DFT results

- SrMgBiI (R-3m, rhombohedral), 2D sheet, 2-layer stack: r2SCAN+D3(BJ) ionization potential 5.17 eV
- MgHg4Se5 (I-4m2), (100) surface, 6.5 Å film: BEEF-vdW conduction band minimum below the vacuum level 4.82 eV